| Crystal | Symmetry | Method | Remark | K<sub>0</sub> [GPa] |
|---|---|---|---|---|
| ZnCuRhAu | F-43m | DFT-PBEsol | - | 188 |
| Sc3MoSn2N2 | P3m1 | MACE-MPA-0 (machine-learned potential) | - | 111 |
| MoTa<sub>4</sub>C<sub>4</sub> | I4/m | DFT-PBEsol | - | 299 |
| V<sub>3</sub>WC<sub>4</sub> | Pmm2 | MACE-MPA-0 (machine-learned potential) | - | 352 |
| GaGeP | P3m1 | DFT-PBEsol | - | 78 |
| Li<sub>2</sub>KCsTe<sub>2</sub> | P-3m1 | DFT-PBEsol | - | 19 |
| Cd<sub>2</sub>SrCs<sub>2</sub>S<sub>4</sub> | C2/m | SevenNet-l3i5 (machine-learned potential) | - | 24 |
| Hg<sub>3</sub>BeS<sub>4</sub> | I-42m | DFT-PBEsol | - | 68 |
| half-Heusler PdTiGe | - | DFT-PBEsol | - | 151 |
| Mn<sub>4</sub>TiSc | F-43m | DFT-PBEsol | - | 204 |
| ZnCdMg<sub>2</sub>Te<sub>3</sub>Se | Pmm2 | DFT-PBEsol | - | 42 |
| Al<sub>2</sub>GaFe<sub>3</sub> | P4/mmm | DFT-PBEsol | - | 192 |
| Sc<sub>2</sub>Ba<sub>2</sub>O<sub>5</sub> | P4/mmm | DFT-PBEsol | - | 117 |
| Sn<sub>8</sub>SrBa<sub>3</sub> | Pmn2<sub>1</sub> | DFT (r2SCAN) | - | 26 |
| Y<sub>2</sub>SSe<sub>2</sub> | Immm | PET-MAD-S 1.6+D3(BJ) (machine-learned potential) | - | 47 |
| Al<sub>2</sub>In<sub>2</sub>SbAs<sub>3</sub> | P-4m2 | BEEF-vdW | - | 50 |
| GaAl<sub>2</sub>Pt<sub>3</sub>Y<sub>6</sub> | C2 | PET-OMat-S (machine-learned potential) | - | 76 |
| SnSi7C8 | F-43m | GFN1-xTB (tight binding) | - | 198 |
| stannite ZnAg<sub>2</sub>GeS<sub>4</sub> | - | PET-OMat-S (machine-learned potential) | - | 59 |
| FeGa2 | Fm-3m | hybrid DFT (HSE06) | not the ground state; doubtful | 125 |
| AgSrO<sub>2</sub> | P4/mmm | DFT (r2SCAN) | - | 106 |
| AgPd<sub>2</sub>S<sub>3</sub> | P-3m1 | DFT-PBEsol | - | 72 |
| Sn<sub>2</sub>Hf<sub>3</sub>S<sub>5</sub>Se<sub>5</sub> | P3m1 | rVV10 | - | 36 |
| InHg<sub>2</sub>AgSe<sub>3</sub>S | Cm | DFT-PBEsol | - | 54 |